{"compound": "Mg at a Σ17(530)[001] STGB of bcc Mo", "system": "replacing molybdenum 0.5 Å from the grain-boundary plane, one solute atom for every 0.87 nm²", "method": "r2SCAN", "remark": "this method missed its lab check", "segregation energy from a substitutional site in bulk Mo (negative if bound) [eV]": -0.09}